PBEsol run on orthorhombic TaSbO5 (#63) finished: formation energy = -1.88 eV/atom
PBE run on monoclinic LiMoP2O8 (#14) finished: formation energy = -2.10 eV/atom
PBE+U run on monoclinic calcium cobalt fluoride (CaCoF5) (#15) finished: formation energy = -3.12 eV/atom
PBEsol run on orthorhombic barium cadmium tin oxide (Ba3CdSn4O12) (#25) finished: formation energy = -2.06 eV/atom